Me2AlCl adsorbed on the Si(100)-(2×1) surface with each dimer atom capped by one Br (associative (non-dissociative) adsorption at 0.85 nm⁻²) was studied in HSE06-D3//r2SCAN+rVV10 (remark: not checked against measurements; counts from the monomer, though the vapour can be largely dimers; at best metastable, as a reacted form is lower in r2SCAN+rVV10), where its adsorption energy, negative when adsorption is favourable equals -0.52 eV.

Within HSE06-D3//r2SCAN+rVV10, BF<sub>3</sub> adsorbate on the (0001) surface of α-quartz SiO<sub>2</sub> with a geminal silanol coverage of 9.7 per nm² (associative (non-dissociative) adsorption at 0.70 nm⁻²) (remark: the same calculation in r2SCAN+rVV10 missed its lab check) is found to have an adsorption energy, negative when adsorption is favourable of -0.55 eV.

A complex of a Mg atom occupying a Zn lattice site and the O self-interstitial (Mg<sub>Zn</sub>–O<sub>i</sub>) in indium gallium zinc oxide (space group P2/m) (no cation disorder, lowest-energy defect geometry at each charge) was studied in DD-r2SCAN (remark: not checked against measurements), where its relaxation volume in charge state -2 with the Fermi level at the valence band maximum equals 4.9 Å3, its relaxation volume of the defect with charge -2, electron chemical potential at the CBM equals -2.4 Å3, its linear strain dependence of the formation energy under in-plane biaxial tension on (001), defect charge -2, Fermi level pinned at the valence band edge equals -289 meV/% and its ∂E<sub>form</sub>/∂ε for [100] uniaxial loading with free lateral relaxation, tensile strain positive, charge -2, Fermi energy at the VBM equals -55 meV/%.

Within transition-state theory on r2SCAN+rVV10, (cyclopentadienyl)tris(dimethylamido)hafnium adsorbed on a full inhibitor layer of ethanol (bound by EtOH → C2H5O* + ½ H2; 5.7 per nm²) on bare ruthenium(0001) (A = 1.57 nm², P = 10 Pa) (remark: not checked against measurements; with estimated vibrations) is found to have a log10 θ<sub>eq</sub> of the intact molecule at 250 °C, neglecting reactions of -9.9.

tetragonal (P42/nmc) Hf0.5Zr0.5O2 with Y on 12.5% of the cation sites and compensating vacancies on 3.12% of the O sites (clamped to the polar phase's (001) plane at 0% biaxial strain, in its own lowest orientation, one quasi-random Hf14Zr14Y4O62 cell) was studied in r2SCAN+rVV10 (remark: the tetragonal cell is distorted, and is tetragonal only on average), where its V/N<sub>cation</sub> equals 34.11 Å3 and its average biaxial film stress σ<sub>f</sub> (compressive negative) equals 1.6 GPa.

A Cr atom occupying a Hf lattice site (Cr<sub>Hf</sub>) in monoclinic hafnium(IV) oxide (charge +1, spin 1/2, about C1 symmetry, nucleus: O with 1 Cr at 1.64 Å and 2 Hf at 2.40 to 2.52 Å, 1.64 Å from the atom with the most spin) was studied in r2SCAN on HSE06 geometries, where its electric quadrupole interaction constant eQV_zz/h of O-17 equals 1.04 MHz and its spin density integrated over the atom's Voronoi cell equals -0.138 electrons.